With r2SCAN+SOC, we obtain for a Cd dopant on a Ga site (4-fold site) in rhombohedral Ba₆Ga₅N (R-3c, rhombohedral) (on 1 of 10 sublattice sites) a density of states within about 0.4 eV of the Fermi level of 0.457 states/eV per atom.
Calculations on tetragonal LaCuGa₃(100) surface (I4mm, tetragonal) (slab thickness = 6.4 Å) with r²SCAN yield a work function of 3.85 eV.
With HSE06, we obtain for orthorhombic V₁₁Ir(001) surface (Immm, orthorhombic) (slab thickness = 18.7 Å) a density of states within about 0.2 eV of the Fermi level of 0.824 states/eV per atom.
Calculations on a neutral missing Mg atom (15-fold site) in hexagonal CaMg₆Cu₆ (P6/mmm, hexagonal) (39-atom simulation cell, with respect to the elemental phases) with LDA (remark: doubtful: it includes the strain energy of another functional's geometry) yield a defect formation energy of 1.69 eV.
Calculations on hexagonal Ti₄C₂PSe(11-20) surface (P-6m2, hexagonal) (slab thickness = 4.8 Å) with PBEsol yield a surface energy of 2.40 J/m².
Calculations on monoclinic Al₂NP(010) surface (Cm, monoclinic) (slab thickness = 6.9 Å) with HISS (remark: doubtful: it includes the strain energy of another functional's geometry) yield a surface energy of 1.03 J/m².
Calculations on trigonal TaSn₂ (P3₁12, trigonal) with r²SCAN yield a density of states within about 0.4 eV of the Fermi level of 0.400 states/eV per atom.
Calculations on a Cu dopant on a Cr site in L12 CrPt₃ (Pm-3m, cubic) (on 1 of 8 sublattice sites) with r2SCAN+rVV10 yield a density of states within about 0.4 eV of the Fermi level of 1.064 states/eV per atom, a spin polarisation near the Fermi level of 45.04 % and a largest spin moment on one atom of 3.109 μB.
Calculations on trigonal Zr₆FeSi₂ (P31m, trigonal) with HSE06 yield a density of states within about 0.4 eV of the Fermi level of 0.850 states/eV per atom.
Calculations on rhombohedral LaYO₂ (R-3m, rhombohedral) with r2SCAN+D3(BJ)-ATM yield a volume of 20.8 Å³ per atom.
With HSE06, we obtain for a Sn dopant on a Ge site in tetragonal GeSi₇ (P-4m2, tetragonal) (on 1 of 4 sublattice sites) (remark: doubtful: it includes the strain energy of another functional's geometry) a substitution energy of 0.61 eV.
With r2SCAN+SOC, we obtain for a neutral Sc vacancy (next to 3 As and 3 Te) in Sc8As3Te4S (R-3m) (32-atom cell) a density of states within about 0.4 eV of the Fermi level of 0.415 states/eV per atom.
Calculations on In3PSb2 (Cm) with PBEsol yield an elastic Debye temperature of 214.4 K.
With PBEsol, we obtain for monoclinic Y₆GeTe₃Se₂ (C2/m, monoclinic) (remark: without LO-TO splitting) a top optical phonon of 221 cm⁻¹.
Calculations on orthorhombic MgRh₃In₂(010) surface (Cmmm, orthorhombic) (slab thickness = 13.4 Å) with PET-OMAD-S (machine-learned potential) yield a surface energy of 1.53 J/m².
With HSE06+D3(BJ), we obtain for a Bi dopant on a Te site in monoclinic Hf₄S₇Te (Pm, monoclinic) (on 1 of 4 sublattice sites) a substitution energy of 1.88 eV.
With HSE06, we obtain for tetragonal Pb₂SSe(001) surface (I4₁/amd, tetragonal) (slab thickness = 9.0 Å) a mean distance to the nearest neighbour of 2.895 Å, a distance between the film's outermost nuclei of 6.141 Å and a shortest distance between two atoms of 2.808 Å.
Calculations on Cl substituting for Te in MgPd7As2Te2 (I4/mmm) (1 in 4) with r²SCAN (remark: doubtful) yield a substitution energy of 0.16 eV.
Calculations on Zn substituting for Cd (site 4 of 4) in Cd4HgSeTe4 (Cm) (1 in 12) with PBE0-1/3 yield a calculated widest gap near the Fermi level of 1.956 eV and a calculated gap between filled and empty levels of 1.956 eV.
Calculations on hexagonal CmCl₃(0001) surface (P6₃/m, hexagonal) (slab thickness = 8.2 Å) with PBEsol+U yield a largest spin moment on one atom of 6.776 μB.
With r²SCAN, we obtain for a Mo dopant on a Nb site in C15 NbCo₂ (on 1 of 8 sublattice sites) a lattice constant a of 6.658 Å, a mean distance from the doped site to its 16 nearest neighbours of 2.769 Å and a change in volume per atom of -0.558 %.
Calculations on orthorhombic Sc₂PSbO₈ (Cmmm, orthorhombic) with HSE06 yield a volume of 10.6 Å³ per atom.
Calculations on rhombohedral LaPtPdIn(11-20) surface (R3m, rhombohedral) (slab thickness = 6.9 Å) with HSE12s+SOC (remark: doubtful: it includes the strain energy of another functional's geometry) yield a surface energy of 1.13 J/m².
Calculations on a neutral W antisite on the Se site (next to 2 Mo and 1 W) in orthorhombic WMo₃Se₄Te₄ (Pmm2, orthorhombic) (24-atom simulation cell, with respect to the elemental phases) with rVV10 yield a defect formation energy of 5.08 eV.
In experiments on SnO2 (tetragonal, P42/mnm), the formation enthalpy is -580.7 kJ/mol (298 K). With r²SCAN, we obtain for orthorhombic SnO₂ (Pnma, orthorhombic) an energy of formation of -1.75 eV per atom.
Calculations on the neutral N interstitial in rhombohedral W₅Mo₃ (R32, rhombohedral) (32 atoms per supercell) with r²SCAN yield a largest shift of a host atom of 0.189 Å.
Calculations on hexagonal LaNiGe (P6₃/mmc, hexagonal) with PBEsol yield a volume of 20.5 Å³ per atom.
Calculations on a neutral La self-interstitial in tetragonal La₂Ni₄InGa₃ (P-4m2, tetragonal) (30 atoms per supercell) with HISS yield a density of states within about 0.4 eV of the Fermi level of 0.418 states/eV per atom.
Calculations on a neutral missing Cd atom in orthorhombic PbCdSTe (Pmm2, orthorhombic) (32-atom simulation cell, with respect to the elemental phases) with HSE06 (remark: doubtful: it includes the strain energy of another functional's geometry) yield a defect formation energy of 0.59 eV.
Calculations on a neutral Ru-on-Al antisite (next to 5 Al, 5 Cu and 1 Ru) in RuCu4Al5 (Cm) (30-atom cell, from the pure elements) with r2SCAN+SOC (remark: doubtful: it includes the strain energy of another functional's geometry) yield a defect formation energy of 1.75 eV.
With r2SCAN+SOC, we obtain for a Hg dopant on a Ga site in tetragonal HfTi₂Ga₂ (P4/mbm, tetragonal) (dopant: Hg, 6.25%) (remark: doubtful: the cells may differ in a second way, such as a distortion that only some of them made, so their differences needn't come from the stated change) a density of states within about 0.4 eV of the Fermi level of 0.950 states/eV per atom.
Calculations on orthorhombic Si₃GeC₄ (Amm2, orthorhombic) with PBEsol yield a longitudinal speed of sound in a polycrystal of 10.03 km/s, a transverse speed of sound in a polycrystal of 6.032 km/s and an elastic Debye temperature of 887.6 K.